Simulation summary

When gaseous GeH3Cl (name: chlorogermane) is calculated with ωB97M-V//ωB97X-D3(BJ), the positive-ion energy change on relaxing from the neutral's geometry is -0.29 eV.